Computed values

formula	theory	remark	shortest Hf-Hf distance [Å]
symmetric tilt grain boundary in hcp Hf with tilt axis [1-100] and grain boundary plane (11-27)	r2SCAN	may depend on the cell's size	2.76